1. RaBa$_{3}$N$_{2}$F$_{2}$ [Cm]: r²SCAN net magnetization 0.00 μ_B/atom
2. HfTa3C4 [Pm-3m]: r²SCAN cell volume per atom 11.4 A^3/atom
3. BiGaS3 [P21/m]: HSE06 calculated E$_{g}$ 2.11 eV
4. Hf5AuSn3 [P63/mcm], no spin: r²SCAN K$_{0}$ 129 GPa
5. MgAl$_{2}$SiN$_{4}$ [Pmn2$_{1}$]: HSE06 calculated E$_{g}$ 5.69 eV
6. CdIn$_{4}$Sb$_{4}$S [R3m], (11$\bar{2}$3) facet: r²SCAN specific surface energy 0.49 J/m^2
7. K$_{3}$SbS$_{3}$ [P2$_{1}$3]: HSE06 calculated E$_{g}$^dir 3.65 eV
8. LaNb$_{2}$Os$_{2}$ [I4/mmm]: GGA-PBEsol net magnetization 0.00 μ_B/atom
9. Pb$_{8}$Te [I4/mmm], (1 1 1) facet: r²SCAN electron work function 4.09 eV
10. ZrCr2 [Cmcm], (010) surface: r²SCAN specific surface energy 1.96 J/m^2
11. Ni$_{7}$Ge$_{4}$ [Imm2], (0 2 1) facet, no spin: r²SCAN specific surface energy 1.60 J/m^2
12. YCo$_{3}$GeB [P6/mmm]: PBEsol+DMFT at 600 K with a fixed double counting magnetic-ion contribution to the states at the poorer edge of the DMFT gap (0 if there is no gap or a wide band sets it) 0.00 %
13. CaB2C6 [Fmm2]: HSE06 calculated E$_{g}$ 1.13 eV
14. MnCoSi$_{2}$ [P2$_{1}$]: r²SCAN calculated E$_{g}$ 0.00 eV
15. pyrite-type MgTe$_{2}$ [Pa$\bar{3}$]: diffusion Monte Carlo on cohesion (with LDA's fixed nodes, against r²SCAN) DMC correction to E$_{coh}$ 0.04 eV/atom
16. chalcopyrite CuInS$_{2}$ [I$\bar{4}$2d]: HSE06 calculated E$_{g}$ 1.20 eV [measured: band gap = 1.5 eV (chalcopyrite)]